Simulation summary

Calculations on a short-circuited SrRuO3/BaTiO3/SrRuO3 (001) capacitor with a tetragonal P4mm film and RuO2-terminated electrodes (17 cation planes thick, ending in BaO, cubic perovskite SrRuO3 strained to fit the film, abrupt single-domain model, with Pb in place of all the outermost cations at its top interface, polarized toward the top interface) with PBEsol on r2SCAN+rVV10 geometries (remark: the same calculation in HSE06 missed its lab check; sensitive to spin; a band edge may be pinned at the Fermi level) yield an electron Schottky barrier height with polarization pointing away from the interface of 0.79 eV, an electron Schottky barrier height with polarization pointing toward the interface of 0.13 eV, a p-type Schottky barrier with polarisation pointing away from the interface of 1.01 eV and a hole barrier height for polarization directed toward the interface of 1.68 eV.
Calculations on a shorted capacitor of tetragonal (P4mm) KNbO3 (001) between Pd(001) electrodes (17 cation planes thick, ending in NbO2, fcc Pd strained to fit the film, abrupt single-domain model) with LDA on r2SCAN+rVV10 geometries (remark: the same calculation in HSE06 missed its lab check; sensitive to the k-mesh; carriers spilled into the film in r2SCAN+rVV10, so barriers and fields reflect a pinned band edge, not the interface) yield an electron Schottky barrier height with polarization pointing away from the interface of -0.12 eV, an electron Schottky barrier height with polarization pointing toward the interface of -0.45 eV, a p-type Schottky barrier with polarisation pointing away from the interface of 1.64 eV and a hole barrier height for polarization directed toward the interface of 1.97 eV.
Calculations on a zero-bias MIM junction of FE Hf0.5Zr0.5O2(001) (Pca2_1) with W(110) on both sides (8 cation planes thick, ordered alloy, bcc W strained to fit the film, abrupt single-domain model, polarization counted from cubic fluorite, with W in place of all the outermost cations and 1 O added for each outermost cation at its top interface, polarized toward the top interface) with TASK on r2SCAN+rVV10 geometries (remark: the same calculation in HSE06 missed its lab check) yield an electron Schottky barrier height with polarization pointing away from the interface of 1.89 eV, an electron Schottky barrier height with polarization pointing toward the interface of 1.81 eV, a p-type Schottky barrier with polarisation pointing away from the interface of 3.46 eV and a hole barrier height for polarization directed toward the interface of 3.54 eV.
Calculations on a shorted capacitor of tetragonal (P4mm) KNbO3 (001) between Ni-ended NiAl(001) electrodes (17 cation planes thick, ending in KO, CsCl-type NiAl strained to fit the film, abrupt single-domain model) with r2SCAN+rVV10 (remark: the same calculation in HSE06 missed its lab check; a band edge is near the Fermi level in r2SCAN+rVV10, so carriers may spill into the film) yield an electron Schottky barrier height with polarization pointing away from the interface of 0.97 eV, an electron Schottky barrier height with polarization pointing toward the interface of 0.09 eV, a p-type Schottky barrier with polarisation pointing away from the interface of 1.00 eV and a hole barrier height for polarization directed toward the interface of 1.89 eV.
Calculations on a shorted capacitor of polar (Pca21) Hf0.5Zr0.5O2 (001) between Si-ended WSi2(001) electrodes (8 cation planes thick, ordered alloy, tetragonal WSi2 strained to fit the film, abrupt single-domain model, polarization counted from cubic fluorite) with PBEsol on r2SCAN+rVV10 geometries (remark: the same calculation in HSE06 missed its lab check) yield an electron Schottky barrier height with polarization pointing away from the interface of 1.28 eV, an electron Schottky barrier height with polarization pointing toward the interface of 1.83 eV, a p-type Schottky barrier with polarisation pointing away from the interface of 2.78 eV and a hole barrier height for polarization directed toward the interface of 2.23 eV.
Calculations on a shorted MIM capacitor with a wurtzite Al0.67Sc0.33N(0001) dielectric and Pt(111) electrodes (8 cation planes thick, ordered alloy with zigzag chains of the rarer cation, fcc Pt strained to fit the film, abrupt single-domain model, with 1/3 N removed for each outermost cation at its top interface, polarized toward the top interface) with HSE06 band edges on the r2SCAN+rVV10 line-up (remark: this method missed its lab check) yield an electron Schottky barrier height with polarization pointing away from the interface of 1.99 eV, an electron Schottky barrier height with polarization pointing toward the interface of 0.66 eV, a p-type Schottky barrier with polarisation pointing away from the interface of 1.87 eV and a hole barrier height for polarization directed toward the interface of 3.19 eV.
With HSE06 band edges on the r2SCAN+rVV10 line-up, we obtain for a slab of hexagonal wurtzite Al0.75Sc0.25N(0001) in contact on both sides with the Zr-terminated surface of short-circuited ZrB2(0001) electrodes (8 cation planes thick, ordered alloy with zigzag chains of the rarer cation, AlB2-type ZrB2 strained to fit the film, abrupt single-domain model) (remark: this method missed its lab check; carriers spilled into the film in r2SCAN+rVV10, so barriers and fields reflect a pinned band edge, not the interface) an electron Schottky barrier height with polarization pointing away from the interface of 0.33 eV, an electron Schottky barrier height with polarization pointing toward the interface of 2.32 eV, a p-type Schottky barrier with polarisation pointing away from the interface of 4.87 eV and a hole barrier height for polarization directed toward the interface of 2.88 eV.
Calculations on a shorted FeCAP made of (001)-oriented Pca21 Hf0.5Zr0.5O2 and (111)-oriented, niobium-terminated NbN electrodes (8 cation planes thick, ordered alloy, rock-salt NbN strained to fit the film, abrupt single-domain model, polarization counted from cubic fluorite) with spin-polarized r2SCAN+rVV10 on geometries relaxed without spin (remark: the same calculation in HSE06 missed its lab check; an electrode reconstructed) yield an electron Schottky barrier height with polarization pointing away from the interface of 0.93 eV, an electron Schottky barrier height with polarization pointing toward the interface of 0.33 eV, a p-type Schottky barrier with polarisation pointing away from the interface of 3.66 eV and a hole barrier height for polarization directed toward the interface of 4.27 eV.
Calculations on the short-circuited TaC(111)/wz-Al0.67Sc0.33N(0001)/TaC(111) heterostructure with each electrode terminated by its Ta plane (8 cation planes thick, ordered alloy with zigzag chains of the rarer cation, rock-salt TaC strained to fit the film, abrupt single-domain model) with self-consistent HSE06 on r2SCAN+rVV10 geometries (remark: the same calculation in HSE06 missed its lab check; carriers spilled into the film in r2SCAN+rVV10, so barriers and fields reflect a pinned band edge, not the interface; a hybrid is unreliable in the metal) yield an electron Schottky barrier height with polarization pointing away from the interface of 1.28 eV, an electron Schottky barrier height with polarization pointing toward the interface of -0.14 eV, a p-type Schottky barrier with polarisation pointing away from the interface of 2.55 eV and a hole barrier height for polarization directed toward the interface of 3.97 eV.
With TASK on r2SCAN+rVV10 geometries, we obtain for a short-circuited Al(111)/ZrO2(111)/Al(111) capacitor with the film in the ferroelectric Pca2_1 phase (6 cation planes thick, fcc Al strained to fit the film, abrupt single-domain model, polarization counted from cubic fluorite) (remark: the same calculation in HSE06 missed its lab check) an electron Schottky barrier height with polarization pointing away from the interface of 1.12 eV, an electron Schottky barrier height with polarization pointing toward the interface of 1.27 eV, a p-type Schottky barrier with polarisation pointing away from the interface of 4.00 eV and a hole barrier height for polarization directed toward the interface of 3.84 eV.
With PBEsol on r2SCAN+rVV10 geometries, we obtain for a shorted MIM capacitor with a wurtzite Al0.75Sc0.25N(0001) dielectric and Cu(111) electrodes (8 cation planes thick, ordered alloy with zigzag chains of the rarer cation, fcc Cu strained to fit the film, abrupt single-domain model) (remark: the same calculation in HSE06 missed its lab check) an electron Schottky barrier height with polarization pointing away from the interface of 1.80 eV, an electron Schottky barrier height with polarization pointing toward the interface of 1.86 eV, a p-type Schottky barrier with polarisation pointing away from the interface of 1.76 eV and a hole barrier height for polarization directed toward the interface of 1.71 eV.
Calculations on a shorted FeCAP made of (001)-oriented Pca21 Hf0.5Zr0.5O2 and (111)-oriented, titanium-terminated TiN electrodes (8 cation planes thick, ordered alloy, rock-salt TiN strained to fit the film, abrupt single-domain model, polarization counted from cubic fluorite, with 1 O added for each outermost cation at its top interface, polarized away from the top interface) with TASK on r2SCAN+rVV10 geometries (remark: the same calculation in HSE06 missed its lab check; the film became distorted at an interface) yield an electron Schottky barrier height with polarization pointing away from the interface of 1.77 eV, an electron Schottky barrier height with polarization pointing toward the interface of 0.61 eV, a p-type Schottky barrier with polarisation pointing away from the interface of 3.52 eV and a hole barrier height for polarization directed toward the interface of 4.68 eV.